- amorphous Al2O3 with 7.2 OH per nm², reaction HfCpCl3 → Hf(C5H5)Cl2* + Cl* (with one of the surface's OH pulled off it and onto the Hf in the product's settled form; HfCpCl3 = trichloro(cyclopentadienyl)hafnium), 1.11 nm² cell, gas at 10 Pa: transition-state theory on rev-vdW-DF2//r²SCAN+rVV10 (remark: this method missed its lab check on sticking probabilities; includes a surface proton's move; one patch of a glass that a learned potential made; other bonds change too; the saddle may be that of another motion; the slab has a lower form) lg(k/s⁻¹) for the reaction starting from the adsorbed state, 250 °C 2.9
- amorphous SiO2 with 4.1 OH per nm², reaction [C11H19O2]* + Ru(tmm)(CO)3 → [C11H19O2]Ru(tmm)(CO)2* + CO (Ru(tmm)(CO)3 = tricarbonyl(trimethylenemethane)ruthenium) at a full inhibitor layer of 2,2,6,6-tetramethyl-3,5-heptanedione (enol) (bound by Hthd + OH* → C11H19O2* + H2O; 1.4 per nm²), less one molecule per cell,, 1.45 nm² cell, gas at 10 Pa: transition-state theory on rev-vdW-DF2//r²SCAN+rVV10 (remark: not checked against measurements; from a constrained structure, not a true saddle; one patch of a glass that a learned potential made; the slab has a lower form; with estimated vibrations) lg(k/s⁻¹) for the reaction starting from the adsorbed state, 250 °C -28.2
- bare (110) face of tungsten, reaction HfI4 → HfI4* (between the inhibitors) at a full inhibitor layer of pyridine (bound by pyridine → C5H4N* + ½ H2; 4.7 per nm²), less one molecule per cell,, surface cell area 1.48 nm², p = 10 Pa: transition-state theory on optB88-vdW//r²SCAN+rVV10 (remark: not checked against measurements; from a constrained structure, not a true saddle; the inhibitors move aside, over an unknown barrier; the top may be a constrained point on the way into the layer; with estimated vibrations) lg(k/s⁻¹) for the reaction starting from the adsorbed state, 250 °C 9.4
- amorphous Si₃N₄ with 4.3×10¹⁴ cm⁻² NH₂ and 4.3×10¹⁴ cm⁻² NH, reaction N-H* + Ru(EtCp)(dmpd) → N-Ru(dmpd)* + EtCpH (Ru(EtCp)(dmpd) = (2,4-dimethylpentadienyl)(ethylcyclopentadienyl)ruthenium) at a full inhibitor layer of acetic acid (bound by AcOH + NH2* → C2H3O2* + NH3; 4.3 per nm²), surface cell area 1.16 nm², p = 10 Pa: transition-state theory on optB88-vdW//r²SCAN+rVV10 (remark: not checked against measurements; a spectator ligand has slipped on or left its metal; its edge-sharing tetrahedra may be unusually reactive; one patch of a glass that a learned potential made; the slab has a lower form; with estimated vibrations) lg(k/s⁻¹) for the reaction starting from the adsorbed state, 250 °C -19.0
- amorphous HfO₂ film surface with an areal OH density of 6.7/nm², reaction O-[C4H12NSi]* + HfI4 → O-HfI3* + [C4H12NSi]I at a full inhibitor layer of bis(dimethylamino)dimethylsilane (bound by SiMe2(NMe2)2 + H* → SiC4H12N* + C2H7N; 1.7 per nm²), less one molecule per cell,, surface cell area 1.19 nm², p = 10 Pa: transition-state theory on ωB97M-V//r²SCAN+rVV10 (remark: not checked against measurements; one patch of a glass that a learned potential made; with estimated vibrations) lg(k/s⁻¹) for the reaction starting from the adsorbed state, 250 °C -1.2